Simulation summary

Formula	Space group	Case	Method	Remark	Result
inverse perovskite InTi$_{3}$N	-	+3% [001] uniaxial strain	MACE-MPA-0 (machine-learned potential)	-	E(ε) − E(0) 5.887 meV atom⁻¹; uniaxial normal stress (compression negative) 4.234 GPa
aluminium antimonide	F-43m	biaxial ε$_{∥}$ = +2.4%, (110) plane	PET-OMat-S (machine-learned potential)	-	E(ε) − E(0) 11.05 meV atom⁻¹; average in-plane stress (tensile positive) 2.343 GPa
ordered Sn$_{0.125}$Si$_{0.875}$	P3m1	-2.4% [1-100] uniaxial strain	CHGNet 0.3.0 (machine-learned potential)	-	E(ε) − E(0) 1.930 meV atom⁻¹; uniaxial normal stress (compression negative) -1.303 GPa
Cd$_{2}$MgS$_{2}$Te	P3m1	biaxial ε$_{∥}$ = +4.5%, (0001) plane	SevenNet-l3i5 (machine-learned potential)	-	E(ε) − E(0) 26.14 meV atom⁻¹; average in-plane stress (tensile positive) 3.157 GPa
Al$_{3}$Ga$_{2}$InSb$_{6}$	P3m1	+2% (11-20) biaxial strain, out-of-plane dimension fixed	AM05	-	E(ε) − E(0) 7.804 meV atom⁻¹; average in-plane stress (tensile positive) 2.054 GPa
zinc-blende gallium mononitride	F-43m	-1.5% [111] uniaxial strain	WC	-	E(ε) − E(0) 2.991 meV atom⁻¹; uniaxial normal stress (compression negative) -5.225 GPa
Sn$_{2}$AgYS$_{4}$	P2/m	-2% [001] uniaxial strain	GGA-PBEsol	-	E(ε) − E(0) 1.892 meV atom⁻¹; uniaxial normal stress (compression negative) -1.337 GPa
PtNb$_{2}$Ta$_{2}$	Cm	[010] axis strained by +3.6%, remaining dimensions unchanged	SevenNet-l3i5 (machine-learned potential)	-	E(ε) − E(0) 18.63 meV atom⁻¹; uniaxial normal stress (compression negative) 8.877 GPa
VSe	P63/mmc	-1% uniaxial strain along [0001]	MACE-MPA-0 (machine-learned potential)	not the ground state	E(ε) − E(0) 0.299 meV atom⁻¹; uniaxial normal stress (compression negative) -0.525 GPa
Al$_{3}$GaAs$_{2}$PSb	Pm	biaxial ε$_{∥}$ = -1%, (001) plane	r²SCAN	-	E(ε) − E(0) 2.419 meV atom⁻¹; average in-plane stress (tensile positive) -1.656 GPa
PdNb$_{2}$	I4/mcm	biaxial ε$_{∥}$ = -1.6%, (001) plane	MACE-MPA-0 (machine-learned potential)	-	E(ε) − E(0) 9.059 meV atom⁻¹; average in-plane stress (tensile positive) -5.172 GPa
2H-molybdenum(IV) telluride	P6$_{3}$/mmc	[11-20] axis strained by +1%, remaining dimensions unchanged	r2SCAN+rVV10	-	E(ε) − E(0) 0.892 meV atom⁻¹; uniaxial normal stress (compression negative) 1.233 GPa
wurtzite beryllium selenide	-	biaxial ε$_{∥}$ = -1.5%, (11-20) plane	GGA-PBEsol	-	E(ε) − E(0) 5.067 meV atom⁻¹; average in-plane stress (tensile positive) -2.778 GPa
CdAg$_{2}$SiS$_{4}$	Pmn2$_{1}$	biaxial ε$_{∥}$ = +1.2%, (010) plane	MACE-MPA-0+D3(BJ) (machine-learned potential)	-	E(ε) − E(0) 1.144 meV atom⁻¹; average in-plane stress (tensile positive) 0.718 GPa
GaAlN2	P4/nmm	+1.6% biaxial strain in the (001) plane, other dimensions held	LDA	-	E(ε) − E(0) 7.869 meV atom⁻¹; average in-plane stress (tensile positive) 8.497 GPa
NiCdC$_{2}$O$_{6}$	R-3	+2% (0001) biaxial strain, out-of-plane dimension fixed	HSE06	doubtful: two programs disagree under PBEsol	E(ε) − E(0) 8.125 meV atom⁻¹